crystal	space group	case	theory	remark	surface energy [J m⁻²]	experiment
L12 NiAu3	-	(111) surface, 11.5 Å slab	PET-OMAD-S (machine-learned potential)	-	1.16	-
PbSiGe2	R3m	(11-20) surface, 8.3 Å slab	DFT (PBE)	doubtful: it includes the strain energy of another functional's geometry	0.54	-
Ge3C	P3m1	(11-20) surface, 3.6 Å slab	DFT (PBEsol)	-	0.49	-
elemental tantalum	Im-3m	(110) surface, 9.3 Å slab	PET-MAD-S 1.6 (machine-learned potential)	-	2.53	Ta (bcc, Im-3m): mean surface energy 2.9 J/m² (best value, extrapolated to 0 K)
TiCrCN	R3m	(11-20) surface, 7.4 Å film	DFT (PBEsol)	not the ground state	2.72	-
SnTiS4	Imma	(110) surface, 10.2 Å slab	SevenNet-0 (machine-learned potential)	-	0.26	-
NiZrP2	P4/nmm	(100) surface, 5.4 Å film	DFT (PBE)	-	1.57	-
LiPS3	C2/m	(110) surface, 16.9 Å slab	MACE-MPA-0 (machine-learned potential)	-	0.03	-
MnP-type PtGe	Pnma	(100) surface, 8.7 Å film	DFT (PBE)	-	1.26	-
VNbN2	P3m1	(11-20) surface, 9.3 Å slab	PET-MAD-S 1.6 (machine-learned potential)	-	1.63	-
HfGeO4	Cmmm	(100) surface, 12.9 Å film	vdW-DF2	doubtful: it includes the strain energy of another functional's geometry	0.75	-
strontianite (strontium carbonate)	-	(001) surface, 12.8 Å slab	DFT (PBE)	-	0.56	-